DFT results

According to r2SCAN+rVV10, the reaction Cl(g) → Cl(surface) on Ge(111), with one Cl on each top Ge atom, after adsorbing 3.2 Cl per nm² (1.25 nm² cell) (remark: this method missed its lab check on metals; a rebuilt layer, which a real surface needn't reach) has a mean reaction energy (from zero up to this coverage) of -2.09 eV. According to r2SCAN+rVV10, the reaction 1/2 I2(g) → I(surface) on clean Rh(100) surface after uptake of 13.9 I atoms/nm² (1.15 nm² cell) (remark: this method missed its lab check; a rebuilt layer, which a real surface needn't reach; its electronic state is in doubt; r2SCAN+rVV10's magnetism here may be an artefact) has a mean reaction energy (from zero up to this coverage) of -1.45 eV and a mean reaction energy (from 10.5 per nm² up to this coverage) of -0.38 eV. At the HSE06//r2SCAN+rVV10 level, the reaction HCl(g) → HCl(surface, split or whole) on OH-terminated a-InGaZnO4 with 6.9 HCl/nm² adsorbed (rearranged structure) (1.16 nm² cell) (remark: not checked against measurements; a rebuilt layer, which a real surface needn't reach; one patch of a glass that a learned potential made) shows a mean reaction energy (from zero up to this coverage) of -1.24 eV and a mean reaction energy (from 5.2 per nm² up to this coverage) of -0.95 eV. According to RPBE//r2SCAN+rVV10, the reaction O(surface) + H2S(g) → S(surface) + H2O(g) on initially bare α-MoO3(010), after replacing 5.4 O per nm² by S (1.29 nm² cell) (remark: not checked against measurements; the slab may be too thin) has a mean reaction energy (from zero up to this coverage) of 0.08 eV and a mean reaction energy (from 3.1 per nm² up to this coverage) of 0.10 eV.